Crystal & Space group & Case & Functional & Surface formation energy [J m-2] \\
\hline
Co2B & I4/mcm, #140 & (100) surface plane, 4.9 Å film & PBEsol & 3.6 \\